low quartz (SiO₂), S incorporated on the O sublattice, net magnetization 0 μB (q = +2), 1 μB (q = +1)
functional: DD-r2SCAN
remark: it has rearranged away from the named sites; the same atoms are lower as another defect; a lower electronic state was found; one vibration describes it poorly; such barriers missed their lab check, and real ones can be far lower
Marcus electron-capture barrier, q = +2: 2.45 eV
height of the crossing point above the initial-state minimum in the configuration coordinate diagram, hole capture at q = +1: 0.43 eV
Marcus hole-capture barrier, q = +1: 0.27 eV